Within r2SCAN, the 12 O atoms (those within 4 Å of the defect) at an O vacancy (charge 0; the missing O was bonded to 1 In, 1 Ga and 1 Zn; nearest metals Zn at 1.3 Å, Ga at 2.0 Å, In at 2.4 Å, Ga at 3.2 Å and Ga at 3.5 Å) in a-InGaZnO4 (cooling rate 270 K/ps) (remark: not checked against measurements; a learned potential made the glass) is found to have a site-averaged initial-state O 1s CLBE shift relative to the same sites without the defect of 0.11 eV.